Computed values

With r2SCAN meta-GGA, we obtain for AlAg4Mg2Ca [R-3m] an E_form of -0.16 eV/atom.

Calculations on yttrium disulfide (YS2) [Pnma] with r2SCAN meta-GGA yield an average electron effective mass of 0.40 m₀.

Calculations on Ag7Te6F31 [P1] with r2SCAN meta-GGA yield an occupation n_2p per F atom of 5.6 and an occupied F 2p band center relative to the valence band maximum of -4.42 eV.

Calculations on wurtzite-stannite copper zinc germanium sulfide [Pmn2_1] with r2SCAN meta-GGA yield a bulk modulus B of 82 GPa.